First-principles data

r2SCAN+rVV10//rev-vdW-DF2 run on solid Mg(C8H20N2)(hfac)2 (C8H20N2 has SMILES CCN(CC)CCN(C)C), molecular crystal, space group P21/c, 4 formula units per primitive cell, an ordered model of a disordered crystal (remark: the same calculation in rev-vdW-DF2 missed its lab check on differences between like compounds) finished: electronic sublimation energy (no vibrational corrections) = 138.7 kJ/mol, ΔH_subl at 298 K (est., static energy less 2RT) = 133.7 kJ/mol
HSE06 run on vacancy of Te beside a vacancy of Te across the layer in free-standing monolayer 2H-MoTe2 (remark: not checked against measurements) finished: binding energy of the complex for neutral defects (isolated defects minus complex) = 0.88 eV
r2SCAN on HSE06 geometries run on baddeleyite-type HfO2, chromium atom occupying a hafnium lattice site (CrHf), charge -1, spin 3/2, about C1 symmetry, nucleus: O with 3 Hf at 2.07 to 2.12 Å, 2.75 Å from the atom with the most spin finished: electric quadrupole interaction constant eQV_zz/h of O-17 = 2.00 MHz, net unpaired spin inside the atomic Voronoi polyhedron = 0.017 electrons
DD-RSH-CAM run on MgZn7Se8 [F-43m], zirconium atom occupying a magnesium lattice site (ZrMg), an ordered alloy finished: shortest Zr–Se bond length, q = +2 = 2.51 Å, Zr dopant offset from the lattice site at q = +2 = 0.03 Å, shortest Zr–Se bond length, q = +1 = 2.58 Å, Zr dopant offset from the lattice site at q = +1 = 0.02 Å